Simulation summary

HSE06 run on rock-salt ZrN (Fm-3m), -2.4% biaxial strain in the (111) plane (remark: doubtful) finished: E(ε) − E(0) = 19.50 meV atom⁻¹
r²SCAN run on orthorhombic barium disilicide, uniaxial strain ε = +1% along [001] finished: E(ε) − E(0) = 0.448 meV atom⁻¹, uniaxial stress (tension positive) = 0.480 GPa
CHGNet 0.3.0+D3(BJ) (machine-learned potential) run on GaAlN2 (I-42d), +2.4% biaxial strain in the (100) plane, other dimensions held finished: E(ε) − E(0) = 16.01 meV atom⁻¹, mean in-plane stress σ∥ (positive = tensile) = 8.893 GPa
PBEsol run on ordered CdS0.6Se0.4 (I-4m2, No. 119), uniaxial strain ε = +1% along [001] finished: E(ε) − E(0) = 0.216 meV atom⁻¹, uniaxial stress (tension positive) = 0.270 GPa
LDA run on Ge2N2O (Imm2), +0.8% biaxial strain in the (001) plane finished: E(ε) − E(0) = 1.092 meV atom⁻¹, mean in-plane stress σ∥ (positive = tensile) = 1.716 GPa
LDA run on Ba2ZnSeO6 (Fm-3m), +2.4% biaxial strain in the (001) plane finished: E(ε) − E(0) = 5.619 meV atom⁻¹, mean in-plane stress σ∥ (positive = tensile) = 3.082 GPa
PBEsol run on ScGaAl2N4 (Cmmm, No. 65), uniaxial strain ε = +0.75% along [100] finished: E(ε) − E(0) = 0.613 meV atom⁻¹, uniaxial stress (tension positive) = 2.774 GPa
PET-OMAD-S+D3(BJ) (machine-learned potential) run on zinc oxide (ZnO), uniaxial strain ε = +1% along [1-100] finished: E(ε) − E(0) = 0.361 meV atom⁻¹, uniaxial stress (tension positive) = 1.034 GPa
r2SCAN+rVV10 run on molybdenum trioxide-II (P21/m, No. 11), (001) biaxial strain, ε∥ = +4.5%, ε⊥ = 0 finished: E(ε) − E(0) = 33.90 meV atom⁻¹, mean in-plane stress σ∥ (positive = tensile) = 8.198 GPa
r²SCAN run on YScIn2N4 (C2/m), +2.4% biaxial strain in the (001) plane finished: E(ε) − E(0) = 13.33 meV atom⁻¹, mean in-plane stress σ∥ (positive = tensile) = 6.438 GPa
SevenNet-l3i5 (machine-learned potential) run on ScPdCuGe2 (I-4m2, No. 119), biaxially strained by -2.4% in the (001) plane finished: E(ε) − E(0) = 7.423 meV atom⁻¹, mean in-plane stress σ∥ (positive = tensile) = -3.105 GPa
r²SCAN run on TaNbAs4 (Cm), +3% uniaxial strain along [001] finished: E(ε) − E(0) = 11.98 meV atom⁻¹, uniaxial stress (tension positive) = 6.902 GPa